First-principles data

| Compound | Space group | Case | Method | Result |
|---|---|---|---|---|
| PtPdGeSi | Pmn2₁, No. 31 | - | DFT-PBE | cell parameter a 3.610 Å; b lattice parameter 5.742 Å; lattice constant c 6.155 Å; density ρ 10.47 g/cm³; avg. NN distance r_NN 2.492 Å; distance from silicon to the closest atom in its first coordination shell 2.440 Å |
| NbBiCl | P3m1, No. 156 | - | rev-vdW-DF2 | cell parameter a 3.254 Å; lattice constant c 7.661 Å; density ρ 7.972 g/cm³; avg. NN distance r_NN 2.708 Å |
| TiV₂RuO₆ | R3, No. 146 | - | DFT-r2SCAN | cell parameter a 5.011 Å; lattice constant c 14.14 Å; density ρ 5.619 g/cm³; avg. NN distance r_NN 1.973 Å |
| ScAlN2 | P4/mmm | -2% biaxial strain in the (110) plane | DFT-PBE | cell parameter a 3.054 Å; lattice constant c 4.265 Å; density ρ 4.176 g/cm³; avg. NN distance r_NN 2.122 Å; distance from nitrogen to the closest atom in its first coordination shell 2.122 Å; longest N bond length in the first coordination shell 2.196 Å |